First-principles data

When Ni7As2Te (I4/mmm) is calculated with r2SCAN, the states at the Fermi level is 0.65 per eV per atom.